When MnVO4 in Cmcm is calculated with r2SCAN, the largest atom-resolved magnetic moment is 3.16 μ_B, the saturation magnetic polarisation J_s is 0.00 T and the min(E_non-FM) − E_FM is -15 meV per magnetic atom.